Calculated properties

formula	symmetry	case	functional	remark	result
zinc-blende indium(III) phosphide	-	Sr(In), charge -1, defect conc. 1E20 cm-3, w/o free-carrier scattering	r2SCAN + T-matrix and Boltzmann transport	this method missed its lab check on dopants that give free carriers; the defect's scattering is probably a little low	κ_ph at 300 K for a 20 nm phonon-boundary scattering length 3.67 W/(m·K); κ_ph at 300 K for a 100 nm phonon-boundary scattering length 7.60 W/(m·K); κ_ph at 300 K for a 1000 nm phonon-boundary scattering length 13.2 W/(m·K)
α-aluminium oxide	-	La(Al)-v(O) pair, global-minimum configuration found for each charge state	DFT-HSE06	not checked against measurements	(+1/+2) charge transition level above the VBM 4.23 eV; d(E_T − E_V)/dp, +2/+1 level -11 meV/GPa; pressure coefficient of E_C − ε(+2/+1) 62 meV/GPa
bixbyite In2O3	Ia-3	interstitial Ni, charge +2, 2 unpaired electrons, no free-carrier scattering	HSE06 (partly with r2SCAN force constants) + T-matrix and Boltzmann transport	the same calculation in r2SCAN missed its lab check on dopants that give free carriers; the defect's scattering is probably a little low; leaves out scattering by the defect's spin or reorientation	number density of defects degrading the 300 K lattice thermal conductivity by 10% 5.9e+19 per cm³
clean Ru(0001)	-	C atom (bonded to H and 2 C, and to Ru of the surface; C-C 1.44 to 1.46 Å, C-surface Ru 2.24 Å) of intact adsorbed Ru(acac)3, surface coverage 0.63 nm⁻²	RPBE ΔSCF on r2SCAN+rVV10 geometries	its lab check passed, but had no case like this; partly dissociated, with a bond stretched by over 18%	E_B(C 1s) (E_F = 0, calibrated to one experimental line) 284.27 eV
the gas-phase ion-pair formation e⁻ + CoCl2(SMe2) → CoCl2⁻ + Me2S⁺ + e⁻	-	-	CCSD(T)//ωB97X-D3(BJ)	not checked against measurements	minimum energy thermochemically required for the reaction at 0 K 7.17 eV
In-Ga-Zn oxide (amorphous, 1:3:6 metal atomic ratio)	-	Zn atom (bonded to 3 O and 1 H; to 4 O without the defect; 1.66 Å from the defect) at an O vacancy holding one H (charge -1; as H on metal; the missing O was bonded to 1 In, 1 Ga and 2 Zn; nearest metals Zn at 1.9 Å, Zn at 2.0 Å, Ga at 2.0 Å, In at 2.2 Å and Zn at 2.8 Å)	LAK on r2SCAN geometries	such values missed their lab check; a learned potential made the glass; it may ionize in a larger cell; metals trap two of the electrons, and in HSE06 such forms are almost never as stable as charge +1	C_Q(⁶⁷Zn) -23.9 MHz
amorphous form of Ga2O3	-	O atom (bonded to 3 Ga; 2.59 Å from the defect) (the higher in coupling of 2 such) at an O vacancy holding one H (charge -1; as H on metal; the missing O was bonded to 3 Ga; nearest metals Ga at 1.9 Å, Ga at 2.0 Å, Ga at 2.2 Å, Ga at 3.0 Å and Ga at 3.2 Å)	LAK on r2SCAN geometries	such values missed their lab check; a learned potential made the glass; metals trap two of the electrons	¹⁷O QCC (C_Q) 5.20 MHz
amorphous In-Ga-Zn oxide (In:Ga:Zn = 2:1:2)	-	Zn atom (with a share of the trapped electrons; neighbours O at 1.89, 1.89 and 1.93 Å; nearest metal Zn at 2.85 Å; 2.54 Å from the defect) at an O vacancy (charge 0; the missing O was bonded to 1 In and 3 Zn; nearest metals Zn at 1.5 Å, In at 1.9 Å, Zn at 2.3 Å, Zn at 2.5 Å and Zn at 3.7 Å)	DFT-r2SCAN	such values missed their lab check; a learned potential made the glass	C_Q(⁶⁷Zn) 49.0 MHz; EFG asymmetry parameter η 0.34
zirconium boride	P6/mmm, No. 191	Pt(Zr)	optB86b-vdW on r2SCAN geometries	not checked against measurements; may not be converged with the cell's size	dissolution energy of Pt with elemental bulk Pt and Zr as reference states 5.52 eV
W substituting for Al at the coincidence interface of NiAl(110) with N-terminated wurtzite AlN(000-1)	-	one solute atom per 0.93 nm², matched at 8:11 surface cells, rotated by 12.4°, AlN strained by 3.7% and -2.7%	DFT-r2SCAN	not checked against measurements; an idealized interface, with no sites tried inside the AlN	E_seg at the most stable segregation site, relative to a substitutional site in bulk NiAl (negative if bound) -0.51 eV
protonolysis reaction PtHF5(g) + H2(g) → PtH2F4(g) + HF(g)	-	-	r2SCAN-D4//ωB97X-D3(BJ)	the same calculation in ωB97M-V missed its lab check on transition metals' reaction enthalpies; a species has a lower, rearranged form; strong spin-orbit coupling is left out	ΔH_rxn at 298 K -354.6 kJ mol⁻¹
reaction Sc(cyclo[CCHCHCHCH])Cp2* → ScCp2* + cyclo[CCHCHCHCH]* on Sc/Si-terminated ScSi(010) (axes c < a < b)	-	-	rev-vdW-DF2	this method missed its lab check; an adsorbate's ring lies on the surface, and has nearly left its metal; the saddle has no imaginary mode on a rigid slab; the barrier may be too low, as DFT didn't follow the whole path	transition-state energy relative to the adsorbed reactant 0.94 eV
rhombohedral barium titanium oxide	R3m, No. 160	Ta(i)	DFT-HSE06	the guest may have taken a host atom's site; this charge state isn't settled	distance between Ta and its nearest neighbor O in the +5 charge state 1.87 Å; distance between Ta and its nearest neighbor O in the +4 charge state 1.90 Å; distance between Ta and its nearest neighbor O in the +3 charge state 1.89 Å
lanthanum in place of an tungsten atom in amorphous W39Si23N38	-	site average	RPBE on r2SCAN geometries	not checked against measurements; a learned potential made the glass	substitution energy relative to bulk La and bulk W -0.18 eV
clean Si0.25Ge0.75(001)-2×1	-	band of the Si-H stretch of SiH bonded to two Ge and Si (one mode per cell) at the reacting site after the step SiH3CH3(g) → SiH2CH3* + H* (at the two atoms of one dimer (bare Si and bare Si)), cell area 2.5 nm²	r2SCAN+rVV10	the product may have lower forms	vibrational frequency in the harmonic approximation 2149 1/cm; anharmonicity-corrected wavenumber (Morse model) 2069 1/cm; harmonic wavenumber after deuteration (H → D) 1546 1/cm
Na-doped monoclinic Hf0.5Zr0.5O2 (P21/c) with Na on 6.25% of cation sites and charge-compensating vacancies on 4.69% of O sites	-	zero external stress, random alloy modelled by one Hf15Zr15Na2O61 SQS	r2SCAN+rVV10	not checked against measurements	average high-frequency dielectric constant ε_∞ 4.53